{"compound": "intermetallic BaMg₆Ag₂", "space_group": "P4/mmm, #123", "method": "r2SCAN meta-GGA", "free-carrier plasma energy without interband screening [eV]": 5.90, "lowest principal unscreened plasma frequency [eV]": 4.62, "lowest bulk plasmon energy [eV]": 9.37, "plasmonic quality factor −ε_1/ε_2 at 633 nm": 1.3, "solar absorptance α_s (opaque) [%]": 19, "VLT (10 nm film) [%]": 27}
{"compound": "ZrTi3As4", "space_group": "P3m1", "method": "r2SCAN meta-GGA", "free-carrier plasma energy without interband screening [eV]": 2.53, "lowest principal unscreened plasma frequency [eV]": 1.92, "lowest bulk plasmon energy [eV]": 19.47, "solar absorptance α_s (opaque) [%]": 47, "VLT (10 nm film) [%]": 31, "energy width ΔE of the hyperbolic window [eV]": 0.00}
{"compound": "intermetallic Rh₂AuSn", "space_group": "Fm-3m, #225", "method": "r2SCAN meta-GGA", "free-carrier plasma energy without interband screening [eV]": 4.82, "lowest bulk plasmon energy [eV]": 16.75, "plasmonic quality factor −ε_1/ε_2 at 633 nm": 0.27, "solar absorptance α_s (opaque) [%]": 43, "VLT (10 nm film) [%]": 30, "average interband ε₂ between 800 and 2500 nm": 30}
{"compound": "CaRh2IrC", "space_group": "P4/mmm", "method": "r2SCAN meta-GGA", "free-carrier plasma energy without interband screening [eV]": 4.36, "lowest principal unscreened plasma frequency [eV]": 4.12, "lowest bulk plasmon energy [eV]": 13.28, "plasmonic quality factor −ε_1/ε_2 at 633 nm": 0.00, "solar absorptance α_s (opaque) [%]": 44, "VLT (10 nm film) [%]": 22}
{"compound": "FeB₄ (iron boride)", "space_group": "P6₃/mmc, #194", "method": "r2SCAN meta-GGA", "free-carrier plasma energy without interband screening [eV]": 4.23, "lowest principal unscreened plasma frequency [eV]": 3.93, "interband transition threshold [eV]": 0.58, "solar absorptance α_s (opaque) [%]": 51, "VLT (10 nm film) [%]": 26, "energy width ΔE of the hyperbolic window [eV]": 0.00}
{"compound": "Sc9Ni5Ge8", "space_group": "Immm", "method": "r2SCAN meta-GGA", "free-carrier plasma energy without interband screening [eV]": 2.34, "lowest principal unscreened plasma frequency [eV]": 1.43, "lowest bulk plasmon energy [eV]": 16.62, "solar absorptance α_s (opaque) [%]": 49, "VLT (10 nm film) [%]": 31, "energy width ΔE of the hyperbolic window [eV]": 0.00}
{"compound": "SnBi", "space_group": "I-4m2", "method": "r²SCAN+rVV10", "free-carrier plasma energy without interband screening [eV]": 8.69, "lowest principal unscreened plasma frequency [eV]": 8.41, "lowest bulk plasmon energy [eV]": 14.26, "plasmonic quality factor −ε_1/ε_2 at 633 nm": 2.1, "solar absorptance α_s (opaque) [%]": 14, "VLT (10 nm film) [%]": 20}
{"compound": "YScPd2", "space_group": "P4/mmm", "method": "r2SCAN meta-GGA", "free-carrier plasma energy without interband screening [eV]": 6.17, "lowest bulk plasmon energy [eV]": 10.90, "plasmonic quality factor −ε_1/ε_2 at 633 nm": 0.86, "solar absorptance α_s (opaque) [%]": 39, "VLT (10 nm film) [%]": 53, "energy width ΔE of the hyperbolic window [eV]": 0.00}
{"compound": "CoZnSb (cobalt zinc antimonide)", "space_group": "F-43m, #216", "method": "r2SCAN meta-GGA", "free-carrier plasma energy without interband screening [eV]": 6.17, "lowest bulk plasmon energy [eV]": 16.37, "plasmonic quality factor −ε_1/ε_2 at 633 nm": 0.04, "solar absorptance α_s (opaque) [%]": 40, "VLT (10 nm film) [%]": 33, "average interband ε₂ between 800 and 2500 nm": 15}
{"compound": "intermetallic Fe₃Ir", "space_group": "P4/mmm, #123", "method": "r2SCAN meta-GGA", "free-carrier plasma energy without interband screening [eV]": 5.46, "lowest bulk plasmon energy [eV]": 15.28, "solar absorptance α_s (opaque) [%]": 39, "VLT (10 nm film) [%]": 21, "energy width ΔE of the hyperbolic window [eV]": 0.00, "average interband ε₂ between 800 and 2500 nm": 35}
{"compound": "intermetallic Mg₂Nb₂Ir₃", "space_group": "R-3m, #166", "method": "r2SCAN meta-GGA", "free-carrier plasma energy without interband screening [eV]": 3.49, "lowest principal unscreened plasma frequency [eV]": 3.14, "lowest bulk plasmon energy [eV]": 15.28, "solar absorptance α_s (opaque) [%]": 50, "VLT (10 nm film) [%]": 23, "energy width ΔE of the hyperbolic window [eV]": 0.00}
{"compound": "Ca₂Rh₅InGe₂ (calcium rhodium indium germanide)", "space_group": "P4/mbm, #127", "method": "r2SCAN meta-GGA", "free-carrier plasma energy without interband screening [eV]": 3.53, "lowest principal unscreened plasma frequency [eV]": 2.39, "lowest bulk plasmon energy [eV]": 12.50, "plasmonic quality factor −ε_1/ε_2 at 633 nm": 0.23, "solar absorptance α_s (opaque) [%]": 45, "VLT (10 nm film) [%]": 30}
{"compound": "SrYNiO₄ (strontium yttrium nickel oxide)", "space_group": "I4mm, #107", "method": "r²SCAN+U", "free-carrier plasma energy without interband screening [eV]": 2.06, "lowest principal unscreened plasma frequency [eV]": 0.82, "lowest bulk plasmon energy [eV]": 1.76, "width of the transparency window above the plasmon [eV]": 0.00, "solar absorptance α_s (opaque) [%]": 76, "VLT (10 nm film) [%]": 83}
{"compound": "intermetallic PdPt₂Ga₆", "space_group": "P-3m1, #164", "method": "r2SCAN meta-GGA", "free-carrier plasma energy without interband screening [eV]": 7.84, "lowest principal unscreened plasma frequency [eV]": 7.58, "lowest bulk plasmon energy [eV]": 14.77, "plasmonic quality factor −ε_1/ε_2 at 633 nm": 2.3, "solar absorptance α_s (opaque) [%]": 22, "VLT (10 nm film) [%]": 47}
{"compound": "Au4GaSn", "space_group": "C2/m", "method": "r2SCAN meta-GGA", "free-carrier plasma energy without interband screening [eV]": 7.19, "lowest principal unscreened plasma frequency [eV]": 6.60, "lowest bulk plasmon energy [eV]": 10.28, "plasmonic quality factor −ε_1/ε_2 at 633 nm": 0.84, "solar absorptance α_s (opaque) [%]": 25, "VLT (10 nm film) [%]": 22}
{"compound": "ordered Ta₂.₅Nb₂.₅W", "space_group": "C2/m, #12", "method": "r2SCAN meta-GGA", "free-carrier plasma energy without interband screening [eV]": 5.53, "lowest principal unscreened plasma frequency [eV]": 5.08, "lowest bulk plasmon energy [eV]": 22.50, "plasmonic quality factor −ε_1/ε_2 at 633 nm": 0.05, "solar absorptance α_s (opaque) [%]": 33, "VLT (10 nm film) [%]": 25}